First-principles data

Formula	Symmetry	Case	Theory	Remark	Result
the reaction HCOOH* → HCO* + OH* on Mo(111)	-	-	optB88-vdW//rev-vdW-DF2	not checked against measurements	reaction energy (each species adsorbed separately) -0.74 eV
amorphous SiBCN with 8% H (modelled as Si28B24N54C8H10)	-	reaction Si-N + H2O → Si-OH + H-N of one molecule with one Si-N bond, at one 1.72 Å bond picked as typical, with the attacked Si bonded to 3 N and 1 C, and the leaving N to 1 B and 2 Si at angles of 108° and 117° to the bond	PBE0-D3(BJ) on r2SCAN+rVV10 geometries	the glass is a bond-switching model; this glass's gap and easiest reactions may be those of defects	calculated gap of the cell at Γ (before the molecule comes) 3.82 eV; calculated gap of the cell at Γ (with the molecule beside it, before it reacts) 3.89 eV
the 180° domain wall on (100) in polar orthorhombic (Pca21) HfO2	-	with the tetragonal pattern kept and the polar layers in register, at +2% biaxial strain across the polar axis	DFT-PBEsol	not checked against measurements	wall energy 191.6 mJ/m²; barrier for the whole wall to move one step (with oxygen staying in its cation tetrahedron) 130.6 mJ/m²; change in polarization across the wall (with oxygen staying in its cation tetrahedron) 94.2 μC/cm²
diamond-cubic Ge	#227	vacancy, M_tot = 0 μ_B at q = 0, M_tot = 1 μ_B at q = -1	DFT-HSE06	the spin is unsure; such energies were too low in their lab check	vertical emission energy if radiative (electron capture at charge 0) 0.54 eV; vertical photoionization energy (electron release from charge -1) 0.61 eV; vertical emission energy if radiative (hole capture at charge -1) 0.18 eV; vertical photoionization energy (hole release from charge 0) 0.25 eV
N on O's site in a stack of amorphous Al2O3 between Pt(111) electrodes	-	1.1 Å from the electrode's outer plane at interface 1, at a site bonded to 2 Al + 1 Pt, 9.9×10¹³ per cm²	DFT-PBEsol	one site in one model; the defect moves or rebonds away from this site; includes a wider rearrangement of the stack; not checked against measurements	formation energy at the electrode's Fermi level (against N2 molecules and O2 molecules) 3.50 eV
WSi2	-	(2 2 -1) face, C11b structure, unreconstructed, vicinal to (110), second lowest-energy edge termination in PBEsol at midway chemical potentials, whose least coordinated atom is Si with 5 neighbours, stoichiometric	r2SCAN+rVV10 on rescaled PBEsol geometries	not checked against measurements	surface energy 2.81 J/m2
elementary step CH3CH* + * → CH3C* + H* on Al3Ta(110) with Al termination	-	-	harmonic transition-state theory on r2SCAN+rVV10//rev-vdW-DF2	the same calculation in rev-vdW-DF2 missed its lab check on barriers	log10 of the forward rate constant in s⁻¹ (200 °C) 4.9; log10 of the forward rate constant in s⁻¹ (300 °C) 6.4; log10 of the forward rate constant in s⁻¹ (400 °C) 7.4; log10 of the backward rate constant in s⁻¹ (300 °C, per site at unit coverages) 10.9
S-loss channel forming RhS⁻ in DEA to gaseous RhS2	-	-	PBE0-D3(BJ)//ωB97X-D3(BJ)	not checked against measurements; a ground state's spin is unsure; a species has a lower, rearranged form	thermochemical threshold energy at 0 K 1.56 eV
C54 TiSi2(001) with one adsorbed F atom per cell	-	157 Å² surface cell, with a the shortest axis and c the longest	DFT-r2SCAN	the bare face reconstructs in this cell	mean Ti-F bond length between added atoms and the substrate 1.80 Å
gas-phase reaction Rh(MeCp)(chd) → Rh(cyclo[CH2CHCHCHCHCH])(MeCp) + H	-	chd: 1,3-cyclohexadiene	RPBE//PBE0-D3(BJ)	not checked against measurements	reaction enthalpy at 298 K 315.0 kJ/mol
rs-MgO (16-f.u. supercell, 1 Mg replaced with Be)	-	(111) thin film commensurately strained to TiN, film space group Cm	DFT (LDA)	not checked against measurements	strain energy relative to the stress-free cell 1.8 meV per formula unit; mean in-plane stress (positive if tensile) 2.5 GPa; imposed biaxial strain (positive if tensile) 0.66 %
uncovered (0001) face of ruthenium	-	Si atom (bonded to 3 Ru of the surface) of reacted SiI4 (split into Si (on Ru) and 4 × I (on Ru)), coverage = 0.99/nm2	RPBE ΔSCF on r2SCAN+rVV10 geometries	not checked against measurements; other products may be lower	core-level Si 2p3/2 binding-energy shift (relative to Si bonded to 4 I in gaseous SiI4, after adding the adsorbate-free surface's work function) -5.06 eV
wurtzite AlN	-	Ir incorporated on the Al sublattice, BTE-RTA, T = 300 K, q = +2, n_def = 1e20 cm⁻³, carrier-phonon scattering not included	PBEsol (partly with r2SCAN force constants) + T-matrix and Boltzmann transport	the same calculation in r2SCAN missed its lab check on dopants that give free carriers; the defect's scattering is probably a little low; from a small supercell, whose images affect the defect strongly	phonon frequency (below which 50% of the heat is carried) 6.5 THz; phonon mean free path (below which 50% of the heat is carried) 44 nm
amorphous In-Ga-Zn oxide (In:Ga:Zn = 2:1:1)	-	O atom (bonded to 2 Ga and 1 Zn; 2.34 Å from the defect) at an O vacancy (charge +2; the missing O was bonded to 2 In and 2 Zn; nearest metals Zn at 1.8 Å, Zn at 2.1 Å, In at 2.3 Å, In at 2.7 Å and Ga at 3.3 Å)	DFT-r2SCAN	not checked against measurements; a learned potential made the glass; includes a lasting rearrangement of the glass; without the cell's charged background, about 0.2 eV higher per unit of positive charge; with the core hole its sign may differ	initial-state O 1s binding-energy shift (relative to its element's mean in the defect-free film) 0.28 eV; initial-state O 1s binding-energy shift (relative to the same atom without the defect) 0.21 eV
Ga(OH) → Ga + OH (gas phase)	-	-	PBE0-D3(BJ)//ωB97X-D3(BJ)	not checked against measurements	bond dissociation energy at 0 K 4.54 eV
otherwise clean Si(001)-2×1, with one Sb atom in the nearest like top site that isn't bonded to the site	-	reaction H* + H* → H2(g) (recombinative desorption) at the two atoms of one dimer (Si-H and Si-H), 2.36 nm² cell	r2SCAN+rVV10	-	H-H distance at the transition state (a bond that the reaction forms) 0.97 Å; Si-H distance at the transition state (a bond that the reaction breaks, shorter of two) 1.68 Å; Si-H distance at the transition state (a bond that the reaction breaks, longer of two) 2.08 Å; lower bound on the transition state's imaginary frequency 868 cm-1
NiAl	#221	(6 -1 1) face, unreconstructed, vicinal to Al-ended (100), lowest-energy edge termination in PBEsol at midway chemical potentials, whose least coordinated atom is Al with 7 neighbours, with 1 fewer Al atom per period than the crystal and its terraces would have	DFT-PBEsol	not checked against measurements	work function 4.17 eV
wurtzite ZnO	P63mc	vacancy of O, net spin 0 μB at charge +2 and 1 μB at charge +1	DD-r2SCAN	one charge is never the lowest (negative U); such values missed their lab check	relaxation energy (charge +2, from the geometry of charge +1) 1.25 eV; Huang Rhys factor (charge +2, from the geometry of charge +1) 74; effective phonon energy (charge +2, along the +2/+1 configuration coordinate) 15 meV; effective phonon energy (charge +1, along the +2/+1 configuration coordinate) 16 meV; emission width at 0 K (hole capture at charge +1) 0.42 eV
the transition state of the gas-phase silylation NbF5 + Si2Cl6 → Nb(SiCl3)F4 + SiCl3F	-	singlet path	ωB97X-D3(BJ)	-	magnitude of the imaginary frequency 117 cm-1; Nb-Cl distance (additional bond between the two reactants) 2.58 Å; Nb-Cl Mayer bond order (additional bond between the two reactants) 0.54; total Hirshfeld charge on the first reactant's atoms 0.09 e
YCu	#221	cell and coordinates from the r²SCAN meta-GGA	LAK + Boltzmann transport with a constant relaxation time	the same calculation in r2SCAN missed its lab check on Hall coefficients for a constant mean free path	ordinary weak-field Hall coefficient at 295 K (negative if electron-like) 0.776 ×10⁻¹⁰ m³/C
WCl6 adsorbed on bare Ir(111)	-	coverage 0.98 per nm², intact	r2SCAN+rVV10	at best metastable, as a reacted form is lower in r2SCAN+rVV10	deformation energy of the surface 0.51 eV; deformation energy of the adsorbate 4.54 eV; interaction energy of the deformed adsorbate and surface -8.17 eV; nonlocal dispersion term of the adsorption energy -1.09 eV
the 180° domain wall on (010) in polar orthorhombic (Pca21) ZrO2	-	with the tetragonal pattern reversed and the polar layers in register, which is locally Pbca, strained across the polar axis by -3% along a and 0% along b	DFT-PBEsol	not checked against measurements	wall energy -33.1 mJ/m²; barrier for the whole wall to move one step (with oxygen staying in its cation tetrahedron) 315.5 mJ/m²; change in polarization across the wall (with oxygen staying in its cation tetrahedron) 116.7 μC/cm²
Al3Zr	I4/mmm	Ti on Al's site, the 4d Al site, D023 structure	LAK + defect scattering theory	not checked against measurements	residual resistivity in the dilute limit (averaged over directions) 37.3 μΩ cm per at.%
[Cu(C2HO4)(H2O)5]+ in water	-	octahedral, doublet, ligand bound by 1 carboxyl O, protonated at carboxyl O; ligand, in any protonation state: oxalate	B3LYP-D4/C-PCM with no outer waters	-	highest harmonic wavenumber 3844 cm-1
adsorbed Si2H6 on Si-terminated NiSi2(111)	-	-	r2SCAN+rVV10//rev-vdW-DF2	the same calculation in rev-vdW-DF2 missed its lab check on binding energies	harmonic free energy of adsorption at 10 Pa (200 °C) 0.74 eV; harmonic free energy of adsorption at 10 Pa (300 °C) 0.96 eV; harmonic free energy of adsorption at 10 Pa (400 °C) 1.17 eV
a-In-Zn-O (cation ratio In:Zn = 1:1)	-	Zn atom (bonded to 4 O at 1.92 to 2.05 Å) (the lower in coupling of 2 such), non-defective cell, melt-quench realization 2	HSE06 on r2SCAN geometries	such values missed their lab check; a learned potential made the glass	quadrupole coupling C_Q of ⁶⁷Zn -22.7 MHz
Pt(CO)2 + Br channel of gas-phase PtBr(CO)2 dissociation	-	-	ωB97M-V//ωB97X-D3(BJ)	not checked against measurements	bond dissociation energy at 0 K 1.61 eV
amorphous InGaZnO4 (cooled at 3 K/ps)	-	O atom (bonded to 1 In and 2 Ga; to 2 In and 2 Ga without the defect; 3.16 Å from the defect) at an O vacancy holding two H (charge 0; as two H on metals; the missing O was bonded to 3 Ga; nearest metals Ga at 1.6 Å, Ga at 2.1 Å, Ga at 2.8 Å, Ga at 2.9 Å and Zn at 3.3 Å)	HSE06 on r2SCAN geometries	such values missed their lab check; a learned potential made the glass; includes a lasting rearrangement of the glass	quadrupole coupling C_Q of ¹⁷O 3.89 MHz
amorphous phase of LaAlO3	-	reaction La-O + H2O → La-OH + H-O of one molecule with one La-O bond, at one 2.67 Å bond picked as typical, with the attacked La bonded to 7 O, and the leaving O to 1 Al and 3 La at angles of 100°, 102° and 103° to the bond, in the product	r2SCAN+rVV10	a learned potential made the glass; other bonds change too; the molecule falls apart with no barrier	distance from the attacked La to the leaving O 4.26 Å; distance from the attacked La to the molecule's O 2.83 Å; distance from the molecule's O to the transferred H 3.40 Å; distance from the leaving O to the transferred H 0.99 Å
reaction Ta((CH3)3CN)(N(CH3)2)(NH2)* → Ta((CH3)3CN)(N(CH3)2)(NH)* + H* on N-terminated ε-TaN(10-11)	-	-	r2SCAN+rVV10//rev-vdW-DF2	the same calculation in rev-vdW-DF2 missed its lab check	activation barrier from the adsorbed reactant 0.97 eV
BaAl2Si2	#62	crystal structure from r2SCAN, cell edges b, a, c in order of increasing length	LAK	its Fermi surface is small, so slight doping could change this greatly	mean Fermi velocity 3.03 ×10⁵ m/s
an isolated pair of neutral Cd and Ta atoms	-	lowest electronic state found, relative to the separate atoms	scalar-relativistic ωB97M-V	not checked against measurements; lacks spin-orbit coupling, which matters here	interaction energy (1.1 Å apart) 164.7 eV; interaction energy (1.2 Å apart) 107.2 eV; interaction energy (1.3 Å apart) 70.71 eV; interaction energy (1.4 Å apart) 47.22 eV; interaction energy (1.5 Å apart) 31.89 eV; interaction energy (1.6 Å apart) 21.77 eV